DFT results

Compound; Case; Theory; Remark; Mean Bader charge of Nd [e]
HfO2 in the tetragonal P42/nmc structure with Nd replacing 6.25% of the cations, charge-balanced by vacancies on 1.56% of the O sites; in-plane lattice fixed to the polar phase's (001) plane at -2% biaxial strain, most stable orientation of this phase, one Hf30Nd2O63 special quasirandom structure; r²SCAN+rVV10; the tetragonal cell is distorted, and is tetragonal only on average; 2.21